Relaxed structures from a DFT study of Ir(cod)Cp adsorbed on Ir(211) precovered with 5.5 H per nm²

They can include metastable forms and reference structures, such as a clean host or a free molecule. Learned potentials proposed many of the starting structures, and made any amorphous part.

A slab (C13H27Ir121), relaxed in rev-vdW-DF2 with the first 60 atoms held:
161
Lattice="13.643 0 0 -2.7286 13.3674 0 0 0 30" pbc="T T F"
Ir 6.822 0 6
Ir -0.273 1.337 6
Ir 6.276 2.674 6
Ir -0.819 4.01 6
Ir 5.73 5.347 6
Ir -1.364 6.684 6
Ir 5.184 8.02 6
Ir -1.91 9.357 6
Ir 4.639 10.694 6
Ir -2.456 12.031 6
Ir 2.183 0.446 6.788
Ir 8.732 1.782 6.788
Ir 1.637 3.119 6.788
Ir 8.186 4.456 6.788
Ir 1.091 5.792 6.788
Ir 7.64 7.129 6.788
Ir 0.546 8.466 6.788
Ir 7.094 9.803 6.788
Ir 0 11.139 6.788
Ir 6.549 12.476 6.788
Ir 11.187 0.891 7.575
Ir 4.093 2.228 7.575
Ir 10.642 3.565 7.575
Ir 3.547 4.901 7.575
Ir 10.096 6.238 7.575
Ir 3.002 7.575 7.575
Ir 9.55 8.912 7.575
Ir 2.456 10.248 7.575
Ir 9.004 11.585 7.575
Ir 1.91 12.922 7.575
Ir 0 0 8.363
Ir 6.549 1.337 8.363
Ir -0.546 2.674 8.363
Ir 6.003 4.01 8.363
Ir -1.091 5.347 8.363
Ir 5.457 6.684 8.363
Ir -1.637 8.02 8.363
Ir 4.912 9.357 8.363
Ir -2.183 10.694 8.363
Ir 4.366 12.031 8.363
Ir 9.004 0.446 9.151
Ir 1.91 1.782 9.151
Ir 8.459 3.119 9.151
Ir 1.364 4.456 9.151
Ir 7.913 5.792 9.151
Ir 0.819 7.129 9.151
Ir 7.367 8.466 9.151
Ir 0.273 9.803 9.151
Ir 6.822 11.139 9.151
Ir -0.273 12.476 9.151
Ir 4.366 0.891 9.938
Ir 10.914 2.228 9.938
Ir 3.82 3.565 9.938
Ir 10.369 4.901 9.938
Ir 3.274 6.238 9.938
Ir 9.823 7.575 9.938
Ir 2.729 8.912 9.938
Ir 9.277 10.248 9.938
Ir 2.183 11.585 9.938
Ir 8.732 12.922 9.938
Ir 13.343 1.333 10.716
Ir 6.248 2.669 10.715
Ir 12.797 4.006 10.716
Ir 5.702 5.343 10.716
Ir 12.252 6.678 10.715
Ir 5.157 8.016 10.716
Ir 11.706 9.353 10.715
Ir 4.611 10.689 10.715
Ir 11.16 12.026 10.715
Ir 4.066 13.363 10.715
Ir 2.15 0.436 11.473
Ir 8.699 1.776 11.463
Ir 1.604 3.114 11.462
Ir 8.153 4.449 11.462
Ir 1.059 5.786 11.461
Ir 7.608 7.123 11.463
Ir 0.514 8.458 11.461
Ir 7.062 9.796 11.462
Ir -0.035 11.136 11.473
Ir 6.516 12.47 11.463
Ir 11.197 0.893 12.277
Ir 4.102 2.232 12.271
Ir 10.653 3.567 12.276
Ir 3.557 4.904 12.277
Ir 10.107 6.241 12.276
Ir 3.012 7.576 12.275
Ir 9.561 8.914 12.277
Ir 2.465 10.251 12.273
Ir 9.015 11.587 12.276
Ir 1.915 12.922 12.276
Ir 0 0.003 13.111
Ir 6.554 1.34 13.117
Ir -0.54 2.676 13.123
Ir 6.008 4.012 13.12
Ir -1.086 5.348 13.123
Ir 5.461 6.685 13.121
Ir -1.631 8.021 13.12
Ir 4.916 9.358 13.12
Ir -2.181 10.69 13.113
Ir 4.373 12.033 13.117
Ir 8.969 0.44 13.777
Ir 1.879 1.779 13.78
Ir 8.424 3.114 13.778
Ir 1.33 4.45 13.78
Ir 7.877 5.784 13.778
Ir 0.786 7.123 13.78
Ir 7.33 8.46 13.777
Ir 0.246 9.794 13.78
Ir 6.785 11.133 13.778
Ir -0.307 12.468 13.815
Ir 4.281 0.886 14.546
Ir 9.715 7.55 14.55
Ir 10.811 2.209 14.552
Ir 3.719 3.547 14.552
Ir 10.267 4.882 14.552
Ir 3.174 6.218 14.552
Ir 2.634 8.89 14.552
Ir 9.172 10.231 14.553
Ir 2.108 11.565 14.551
Ir 8.627 12.9 14.551
H 11.534 0.967 15.629
H 4.483 2.312 15.623
H 11.015 3.641 15.624
H 3.921 4.978 15.625
H 10.459 6.315 15.629
H 3.378 7.654 15.626
H 9.87 8.979 15.629
H 2.893 10.325 15.603
H 9.373 11.658 15.628
H 2.4 13.039 15.556
H -1.137 11.94 15.802
H 0.391 0.581 16.092
H -1.415 8.717 16.144
C -0.988 12.436 16.807
H 1.01 11.622 16.896
C 0.89 0.307 17.037
C -1.292 8.841 17.219
H 1.533 1.163 17.294
H 0.939 8.891 17.434
C 0.263 12.203 17.461
H 9.819 13.054 17.626
C -0.041 8.93 17.907
H 3.974 0.693 17.991
H 10.234 8.882 17.971
C 13.468 0.044 18.115
C 11.299 8.938 18.18
Ir -1.183 10.883 18.269
C 0.855 13.15 18.485
H 13.198 0.983 18.637
H 1.724 12.648 18.941
C -2.466 12.355 19.108
H 2.037 1.072 19.341
C -0.301 9.092 19.301
C -1.735 9.128 19.469
C 2.56 0.133 19.581
H 10.348 11.884 19.651
C -1.193 12.382 19.779
H 0.441 9.168 20.09
H 11.382 9.213 20.417
H 3.083 0.313 20.532
H -1.157 11.903 20.764

A slab (C13H27Ir121), relaxed in rev-vdW-DF2 with the first 60 atoms held:
161
Lattice="13.643 0 0 -2.7286 13.3674 0 0 0 30" pbc="T T F"
Ir 6.822 0 6
Ir -0.273 1.337 6
Ir 6.276 2.674 6
Ir -0.819 4.01 6
Ir 5.73 5.347 6
Ir -1.364 6.684 6
Ir 5.184 8.02 6
Ir -1.91 9.357 6
Ir 4.639 10.694 6
Ir -2.456 12.031 6
Ir 2.183 0.446 6.788
Ir 8.732 1.782 6.788
Ir 1.637 3.119 6.788
Ir 8.186 4.456 6.788
Ir 1.091 5.792 6.788
Ir 7.64 7.129 6.788
Ir 0.546 8.466 6.788
Ir 7.094 9.803 6.788
Ir 0 11.139 6.788
Ir 6.549 12.476 6.788
Ir 11.187 0.891 7.575
Ir 4.093 2.228 7.575
Ir 10.642 3.565 7.575
Ir 3.547 4.901 7.575
Ir 10.096 6.238 7.575
Ir 3.002 7.575 7.575
Ir 9.55 8.912 7.575
Ir 2.456 10.248 7.575
Ir 9.004 11.585 7.575
Ir 1.91 12.922 7.575
Ir 0 0 8.363
Ir 6.549 1.337 8.363
Ir -0.546 2.674 8.363
Ir 6.003 4.01 8.363
Ir -1.091 5.347 8.363
Ir 5.457 6.684 8.363
Ir -1.637 8.02 8.363
Ir 4.912 9.357 8.363
Ir -2.183 10.694 8.363
Ir 4.366 12.031 8.363
Ir 9.004 0.446 9.151
Ir 1.91 1.782 9.151
Ir 8.459 3.119 9.151
Ir 1.364 4.456 9.151
Ir 7.913 5.792 9.151
Ir 0.819 7.129 9.151
Ir 7.367 8.466 9.151
Ir 0.273 9.803 9.151
Ir 6.822 11.139 9.151
Ir -0.273 12.476 9.151
Ir 4.366 0.891 9.938
Ir 10.914 2.228 9.938
Ir 3.82 3.565 9.938
Ir 10.369 4.901 9.938
Ir 3.274 6.238 9.938
Ir 9.823 7.575 9.938
Ir 2.729 8.912 9.938
Ir 9.277 10.248 9.938
Ir 2.183 11.585 9.938
Ir 8.732 12.922 9.938
Ir 13.342 1.332 10.713
Ir 6.247 2.671 10.715
Ir 12.797 4.005 10.714
Ir 5.704 5.342 10.717
Ir 12.251 6.68 10.714
Ir 5.158 8.021 10.719
Ir 11.706 9.353 10.714
Ir 4.612 10.687 10.714
Ir 11.17 12.029 10.708
Ir 4.069 13.361 10.711
Ir 2.15 0.442 11.457
Ir 8.697 1.77 11.468
Ir 1.606 3.117 11.454
Ir 8.154 4.449 11.46
Ir 1.057 5.786 11.46
Ir 7.607 7.128 11.467
Ir 0.516 8.46 11.46
Ir 7.062 9.802 11.476
Ir -0.032 11.129 11.455
Ir 6.518 12.464 11.48
Ir 11.199 0.889 12.273
Ir 4.103 2.211 12.306
Ir 10.653 3.567 12.274
Ir 3.557 4.908 12.268
Ir 10.107 6.241 12.275
Ir 3.011 7.573 12.268
Ir 9.56 8.918 12.274
Ir 2.46 10.27 12.309
Ir 9.004 11.586 12.27
Ir 1.918 12.923 12.288
Ir 13.64 0 13.126
Ir 6.555 1.338 13.112
Ir -0.537 2.674 13.123
Ir 6.006 4.01 13.123
Ir -1.09 5.35 13.119
Ir 5.465 6.682 13.121
Ir -1.627 8.029 13.123
Ir 4.909 9.349 13.108
Ir 11.456 10.699 13.121
Ir 4.361 12.036 13.084
Ir -0.319 12.47 13.749
Ir 8.984 0.45 13.779
Ir 1.867 1.785 13.768
Ir 8.426 3.114 13.779
Ir 1.325 4.454 13.775
Ir 7.881 5.784 13.779
Ir 0.781 7.12 13.777
Ir 7.344 8.451 13.779
Ir 0.242 9.796 13.776
Ir 6.778 11.125 13.863
Ir 2.63 8.871 14.549
Ir 4.273 0.855 14.576
Ir 10.82 2.215 14.552
Ir 3.707 3.563 14.551
Ir 10.272 4.882 14.551
Ir 3.174 6.22 14.552
Ir 9.731 7.551 14.551
Ir 9.203 10.223 14.557
Ir 2.072 11.593 14.602
Ir 8.651 12.915 14.558
H 6.289 10.956 15.379
H 2.919 10.289 15.549
H 11.601 0.98 15.615
H 4.421 2.364 15.612
H 11.03 3.646 15.621
H 3.913 4.972 15.638
H 10.483 6.314 15.621
H 3.377 7.657 15.637
H 9.963 8.992 15.617
H 9.416 11.667 15.614
H 4.545 12.337 15.728
H 6.612 1.571 16.031
H -0.667 10.569 16.073
H -1.78 12.552 16.148
H 2.48 0.874 16.292
C 4.17 12.791 16.643
C 6.542 0.809 16.803
C 2.577 0.156 17.114
C -0.612 10.995 17.09
C -1.191 12.42 17.073
H 1.4 10.1 17.177
Ir 1.983 12.82 17.355
C 0.816 10.942 17.561
H -1.221 10.322 17.724
C 4.029 12.146 17.906
H -1.903 12.575 17.903
H 4.248 11.1 18.108
C 6.228 1.02 18.177
H 3.492 1.742 18.188
C 3.182 0.693 18.276
H 5.922 1.967 18.615
C 1.178 11.459 18.836
C 3.623 13.146 18.865
H 2.037 10.984 19.319
H -0.83 11.673 19.587
C 2.899 0.239 19.689
C 0.171 12.077 19.798
H 3.463 12.986 19.928
H 1.936 0.668 20.025
H 3.67 0.66 20.354
H 0.419 11.773 20.825

A slab (C13H27Ir121), relaxed in rev-vdW-DF2 with the first 60 atoms held:
161
Lattice="13.643 0 0 -2.7286 13.3674 0 0 0 30" pbc="T T F"
Ir 6.822 0 6
Ir -0.273 1.337 6
Ir 6.276 2.674 6
Ir -0.819 4.01 6
Ir 5.73 5.347 6
Ir -1.364 6.684 6
Ir 5.184 8.02 6
Ir -1.91 9.357 6
Ir 4.639 10.694 6
Ir -2.456 12.031 6
Ir 2.183 0.446 6.788
Ir 8.732 1.782 6.788
Ir 1.637 3.119 6.788
Ir 8.186 4.456 6.788
Ir 1.091 5.792 6.788
Ir 7.64 7.129 6.788
Ir 0.546 8.466 6.788
Ir 7.094 9.803 6.788
Ir 0 11.139 6.788
Ir 6.549 12.476 6.788
Ir 11.187 0.891 7.575
Ir 4.093 2.228 7.575
Ir 10.642 3.565 7.575
Ir 3.547 4.901 7.575
Ir 10.096 6.238 7.575
Ir 3.002 7.575 7.575
Ir 9.55 8.912 7.575
Ir 2.456 10.248 7.575
Ir 9.004 11.585 7.575
Ir 1.91 12.922 7.575
Ir 0 0 8.363
Ir 6.549 1.337 8.363
Ir -0.546 2.674 8.363
Ir 6.003 4.01 8.363
Ir -1.091 5.347 8.363
Ir 5.457 6.684 8.363
Ir -1.637 8.02 8.363
Ir 4.912 9.357 8.363
Ir -2.183 10.694 8.363
Ir 4.366 12.031 8.363
Ir 9.004 0.446 9.151
Ir 1.91 1.782 9.151
Ir 8.459 3.119 9.151
Ir 1.364 4.456 9.151
Ir 7.913 5.792 9.151
Ir 0.819 7.129 9.151
Ir 7.367 8.466 9.151
Ir 0.273 9.803 9.151
Ir 6.822 11.139 9.151
Ir -0.273 12.476 9.151
Ir 4.366 0.891 9.938
Ir 10.914 2.228 9.938
Ir 3.82 3.565 9.938
Ir 10.369 4.901 9.938
Ir 3.274 6.238 9.938
Ir 9.823 7.575 9.938
Ir 2.729 8.912 9.938
Ir 9.277 10.248 9.938
Ir 2.183 11.585 9.938
Ir 8.732 12.922 9.938
Ir 13.342 1.334 10.713
Ir 6.247 2.673 10.714
Ir 12.797 4.005 10.714
Ir 5.704 5.345 10.72
Ir 12.25 6.681 10.714
Ir 5.161 8.018 10.717
Ir 11.717 9.354 10.708
Ir 4.611 10.683 10.717
Ir 11.16 12.025 10.713
Ir 4.067 13.364 10.708
Ir 2.15 0.442 11.456
Ir 8.698 1.776 11.461
Ir 1.607 3.117 11.454
Ir 8.151 4.456 11.466
Ir 1.056 5.787 11.461
Ir 7.608 7.128 11.477
Ir 0.514 8.459 11.461
Ir 7.065 9.792 11.476
Ir -0.032 11.131 11.455
Ir 6.516 12.463 11.469
Ir 11.201 0.894 12.273
Ir 4.103 2.212 12.304
Ir 10.653 3.568 12.274
Ir 3.555 4.907 12.268
Ir 10.104 6.246 12.275
Ir 3.011 7.574 12.268
Ir 9.552 8.913 12.27
Ir 2.458 10.27 12.31
Ir 9.014 11.583 12.273
Ir 1.92 12.922 12.287
Ir 0.003 0.003 13.122
Ir 6.554 1.336 13.108
Ir -0.537 2.675 13.125
Ir 6.008 4.009 13.126
Ir -1.09 5.35 13.117
Ir 5.456 6.676 13.106
Ir -1.636 8.03 13.127
Ir 4.905 9.364 13.108
Ir 11.456 10.692 13.121
Ir 4.37 12.033 13.098
Ir 8.98 0.445 13.776
Ir 1.869 1.785 13.769
Ir 8.427 3.111 13.779
Ir 1.325 4.453 13.775
Ir 7.887 5.781 13.781
Ir 0.779 7.119 13.778
Ir 0.239 9.796 13.773
Ir 6.795 11.141 13.781
Ir -0.317 12.47 13.751
Ir 7.318 8.457 13.861
Ir 2.629 8.87 14.55
Ir 4.277 0.856 14.572
Ir 10.82 2.212 14.552
Ir 3.709 3.562 14.552
Ir 10.273 4.879 14.55
Ir 3.171 6.22 14.552
Ir 9.742 7.551 14.556
Ir 9.194 10.239 14.558
Ir 2.071 11.593 14.604
Ir 8.638 12.908 14.553
H 6.762 8.344 15.358
H 11.578 0.972 15.621
H 4.443 2.363 15.606
H 11.031 3.644 15.62
H 3.914 4.975 15.637
H 10.506 6.317 15.614
H 3.374 7.656 15.638
H 9.97 9.001 15.609
H 2.903 10.282 15.556
H 9.403 11.67 15.622
H 4.564 12.209 15.754
H 6.662 1.457 15.999
H -0.668 10.551 16.076
H -1.757 12.547 16.141
H 2.517 0.853 16.296
C 4.19 12.686 16.658
C 6.582 0.712 16.788
C 2.606 0.132 17.116
C -0.615 10.977 17.093
C -1.176 12.409 17.07
H 1.386 10.058 17.189
Ir 1.999 12.768 17.364
C 0.809 10.906 17.571
H -1.237 10.312 17.724
C 4.034 12.07 17.933
H -1.893 12.575 17.894
C 6.266 0.958 18.156
H 3.538 1.706 18.192
H 4.235 11.025 18.159
C 3.215 0.661 18.28
H 5.973 1.918 18.572
C 1.172 11.421 18.847
C 3.64 13.096 18.87
H 2.024 10.938 19.335
H -0.837 11.665 19.585
C 2.92 0.214 19.693
C 0.168 12.053 19.802
H 3.472 12.96 19.936
H 1.963 0.659 20.025
H 3.696 0.623 20.36
H 0.403 11.745 20.832

A slab (C13H27Ir121), relaxed in rev-vdW-DF2 with the first 60 atoms held:
161
Lattice="13.643 0 0 -2.7286 13.3674 0 0 0 30" pbc="T T F"
Ir 6.822 0 6
Ir -0.273 1.337 6
Ir 6.276 2.674 6
Ir -0.819 4.01 6
Ir 5.73 5.347 6
Ir -1.364 6.684 6
Ir 5.184 8.02 6
Ir -1.91 9.357 6
Ir 4.639 10.694 6
Ir -2.456 12.031 6
Ir 2.183 0.446 6.788
Ir 8.732 1.782 6.788
Ir 1.637 3.119 6.788
Ir 8.186 4.456 6.788
Ir 1.091 5.792 6.788
Ir 7.64 7.129 6.788
Ir 0.546 8.466 6.788
Ir 7.094 9.803 6.788
Ir 0 11.139 6.788
Ir 6.549 12.476 6.788
Ir 11.187 0.891 7.575
Ir 4.093 2.228 7.575
Ir 10.642 3.565 7.575
Ir 3.547 4.901 7.575
Ir 10.096 6.238 7.575
Ir 3.002 7.575 7.575
Ir 9.55 8.912 7.575
Ir 2.456 10.248 7.575
Ir 9.004 11.585 7.575
Ir 1.91 12.922 7.575
Ir 0 0 8.363
Ir 6.549 1.337 8.363
Ir -0.546 2.674 8.363
Ir 6.003 4.01 8.363
Ir -1.091 5.347 8.363
Ir 5.457 6.684 8.363
Ir -1.637 8.02 8.363
Ir 4.912 9.357 8.363
Ir -2.183 10.694 8.363
Ir 4.366 12.031 8.363
Ir 9.004 0.446 9.151
Ir 1.91 1.782 9.151
Ir 8.459 3.119 9.151
Ir 1.364 4.456 9.151
Ir 7.913 5.792 9.151
Ir 0.819 7.129 9.151
Ir 7.367 8.466 9.151
Ir 0.273 9.803 9.151
Ir 6.822 11.139 9.151
Ir -0.273 12.476 9.151
Ir 4.366 0.891 9.938
Ir 10.914 2.228 9.938
Ir 3.82 3.565 9.938
Ir 10.369 4.901 9.938
Ir 3.274 6.238 9.938
Ir 9.823 7.575 9.938
Ir 2.729 8.912 9.938
Ir 9.277 10.248 9.938
Ir 2.183 11.585 9.938
Ir 8.732 12.922 9.938
Ir 13.342 1.332 10.716
Ir 6.248 2.67 10.715
Ir 12.797 4.006 10.715
Ir 5.702 5.343 10.716
Ir 12.251 6.679 10.716
Ir 5.157 8.016 10.716
Ir 11.706 9.352 10.715
Ir 4.612 10.689 10.714
Ir 11.16 12.026 10.715
Ir 4.065 13.363 10.717
Ir 2.15 0.439 11.463
Ir 8.698 1.775 11.467
Ir 1.605 3.113 11.462
Ir 8.153 4.451 11.461
Ir 1.059 5.786 11.463
Ir 7.608 7.122 11.461
Ir 0.514 8.46 11.463
Ir 7.062 9.796 11.466
Ir -0.032 11.133 11.462
Ir 6.515 12.471 11.467
Ir 11.194 0.893 12.277
Ir 4.104 2.231 12.275
Ir 10.651 3.566 12.275
Ir 3.558 4.904 12.277
Ir 10.106 6.24 12.275
Ir 3.013 7.577 12.277
Ir 9.561 8.913 12.274
Ir 2.466 10.251 12.277
Ir 9.014 11.587 12.272
Ir 1.92 12.924 12.278
Ir 0.005 0.002 13.12
Ir 6.55 1.34 13.115
Ir -0.54 2.677 13.119
Ir 6.009 4.012 13.123
Ir -1.086 5.349 13.12
Ir 5.463 6.686 13.123
Ir -1.632 8.022 13.121
Ir 4.915 9.359 13.119
Ir -2.178 10.696 13.118
Ir 4.369 12.03 13.117
Ir 8.971 0.437 13.794
Ir 1.874 1.778 13.778
Ir 8.426 3.116 13.779
Ir 1.33 4.45 13.779
Ir 7.88 5.786 13.78
Ir 0.784 7.122 13.778
Ir 7.337 8.458 13.779
Ir 0.236 9.796 13.777
Ir 6.791 11.135 13.786
Ir -0.311 12.47 13.777
Ir 9.186 10.229 14.548
Ir 4.257 0.873 14.551
Ir 10.824 2.213 14.552
Ir 3.719 3.545 14.552
Ir 10.27 4.883 14.552
Ir 3.173 6.217 14.552
Ir 9.726 7.553 14.55
Ir 2.623 8.89 14.552
Ir 2.075 11.565 14.554
Ir 8.644 12.9 14.551
H 11.619 0.973 15.595
H 4.462 2.301 15.627
H 11.039 3.649 15.616
H 3.921 4.978 15.624
H 10.472 6.316 15.625
H 3.361 7.653 15.629
H 9.962 8.996 15.604
H 2.795 10.305 15.636
H 9.403 11.662 15.618
H 2.218 13.004 15.639
H 8.267 0.265 15.921
H 5.614 9.391 16.101
H 7.194 1.339 16.825
H 3.926 12.092 16.759
C 7.918 0.513 16.964
H 9.865 1.437 17.124
H 8.094 9.639 17.148
C 5.865 9.398 17.16
C 4.531 12.634 17.498
C 7.172 9.527 17.714
C 9.139 0.931 17.785
H 3.855 9.175 18.143
H 8.083 12.865 18.074
C 4.93 9.305 18.246
Ir 5.887 11.296 18.443
C 7.075 13.094 18.44
H 8.862 1.677 18.547
C 4.162 12.47 18.878
C 7.053 9.506 19.14
H 3.31 11.808 19.07
H 7.039 1.179 19.46
C 5.668 9.335 19.481
H 7.879 9.576 19.844
C 6.771 12.696 19.784
C 7.109 0.186 19.931
H 7.582 12.225 20.352
H 5.258 9.227 20.481
C 8.46 0.012 20.652
H 6.292 0.142 20.666
H 8.841 0.984 21.018
H 5.582 12.751 21.544

A slab (C13H27Ir121), relaxed in rev-vdW-DF2 with the first 60 atoms held:
161
Lattice="13.643 0 0 -2.7286 13.3674 0 0 0 30" pbc="T T F"
Ir 6.822 0 6
Ir -0.273 1.337 6
Ir 6.276 2.674 6
Ir -0.819 4.01 6
Ir 5.73 5.347 6
Ir -1.364 6.684 6
Ir 5.184 8.02 6
Ir -1.91 9.357 6
Ir 4.639 10.694 6
Ir -2.456 12.031 6
Ir 2.183 0.446 6.788
Ir 8.732 1.782 6.788
Ir 1.637 3.119 6.788
Ir 8.186 4.456 6.788
Ir 1.091 5.792 6.788
Ir 7.64 7.129 6.788
Ir 0.546 8.466 6.788
Ir 7.094 9.803 6.788
Ir 0 11.139 6.788
Ir 6.549 12.476 6.788
Ir 11.187 0.891 7.575
Ir 4.093 2.228 7.575
Ir 10.642 3.565 7.575
Ir 3.547 4.901 7.575
Ir 10.096 6.238 7.575
Ir 3.002 7.575 7.575
Ir 9.55 8.912 7.575
Ir 2.456 10.248 7.575
Ir 9.004 11.585 7.575
Ir 1.91 12.922 7.575
Ir 0 0 8.363
Ir 6.549 1.337 8.363
Ir -0.546 2.674 8.363
Ir 6.003 4.01 8.363
Ir -1.091 5.347 8.363
Ir 5.457 6.684 8.363
Ir -1.637 8.02 8.363
Ir 4.912 9.357 8.363
Ir -2.183 10.694 8.363
Ir 4.366 12.031 8.363
Ir 9.004 0.446 9.151
Ir 1.91 1.782 9.151
Ir 8.459 3.119 9.151
Ir 1.364 4.456 9.151
Ir 7.913 5.792 9.151
Ir 0.819 7.129 9.151
Ir 7.367 8.466 9.151
Ir 0.273 9.803 9.151
Ir 6.822 11.139 9.151
Ir -0.273 12.476 9.151
Ir 4.366 0.891 9.938
Ir 10.914 2.228 9.938
Ir 3.82 3.565 9.938
Ir 10.369 4.901 9.938
Ir 3.274 6.238 9.938
Ir 9.823 7.575 9.938
Ir 2.729 8.912 9.938
Ir 9.277 10.248 9.938
Ir 2.183 11.585 9.938
Ir 8.732 12.922 9.938
Ir 13.336 1.327 10.718
Ir 6.245 2.674 10.715
Ir 12.792 4.008 10.717
Ir 5.703 5.344 10.712
Ir 12.248 6.679 10.71
Ir 5.163 8.014 10.718
Ir 11.702 9.351 10.707
Ir 4.615 10.685 10.713
Ir 11.155 12.025 10.708
Ir 4.064 13.363 10.713
Ir 2.143 0.433 11.473
Ir 8.689 1.779 11.476
Ir 1.592 3.105 11.465
Ir 8.155 4.451 11.465
Ir 1.044 5.783 11.465
Ir 7.611 7.123 11.492
Ir 0.518 8.465 11.453
Ir 7.069 9.808 11.456
Ir -0.028 11.137 11.46
Ir 6.513 12.463 11.476
Ir 11.186 0.889 12.273
Ir 4.101 2.219 12.271
Ir 10.639 3.572 12.273
Ir 3.556 4.893 12.262
Ir 10.082 6.259 12.304
Ir 3.01 7.584 12.267
Ir 9.542 8.908 12.297
Ir 2.473 10.256 12.27
Ir 9.011 11.574 12.293
Ir 1.921 12.918 12.279
Ir 6.568 1.345 13.135
Ir -0.52 2.683 13.133
Ir 6.006 4.024 13.121
Ir 5.442 6.676 13.113
Ir -1.617 8.023 13.073
Ir 4.936 9.343 13.129
Ir -2.171 10.685 13.088
Ir 4.399 12.024 13.137
Ir -1.07 5.363 13.158
Ir -2.701 13.358 13.154
Ir 8.989 0.447 13.784
Ir 1.902 1.779 13.78
Ir 8.425 3.128 13.78
Ir 1.365 4.452 13.779
Ir 0.805 7.145 13.774
Ir 7.331 8.46 13.849
Ir 0.248 9.798 13.77
Ir 6.822 11.123 13.793
Ir -0.286 12.455 13.78
Ir 7.878 5.801 13.857
Ir 3.715 3.559 14.524
Ir 3.163 6.213 14.496
Ir 2.627 8.871 14.525
Ir 8.624 12.903 14.54
Ir 4.27 0.877 14.582
Ir 10.812 2.208 14.574
Ir 10.263 4.862 14.55
Ir 9.853 7.559 14.592
Ir 9.255 10.245 14.573
Ir 2.095 11.546 14.582
H 6.026 1.212 14.813
H 12.56 2.562 14.81
H 11.983 5.306 14.841
H 3.845 11.942 14.809
H 10.373 13.175 14.84
H 11.255 0.908 15.719
H 4.241 2.258 15.697
H 10.716 3.574 15.733
H 2.644 10.267 15.697
H 1.96 12.928 15.74
H 4.99 7.877 15.763
H -1.5 8.475 15.987
C 11.085 8.686 16.141
H 5.555 4.475 16.193
Ir 7.576 7.286 16.2
C 10.551 10.062 16.237
H 11.203 10.933 16.337
H 3.909 6.014 16.643
H 7.885 4.608 16.742
C 5.482 7.475 16.656
C 9.198 9.954 16.747
C 10.175 7.792 16.786
C 5.753 4.999 17.148
H 6.184 9.461 17.076
C 7.217 5.354 17.187
C 4.838 6.227 17.233
H 10.492 6.858 17.248
C 8.982 8.546 17.229
H 8.688 10.78 17.243
C 6.195 8.425 17.437
H 5.526 4.269 17.949
C 7.767 6.235 18.148
H 8.836 6.115 18.349
H 4.486 6.415 18.26
H 8.756 8.499 18.299
C 6.395 8.252 18.925
C 6.963 6.86 19.281
H 7.066 9.043 19.295
H 5.431 8.422 19.44
H 6.149 6.176 19.564
H 7.606 6.943 20.17
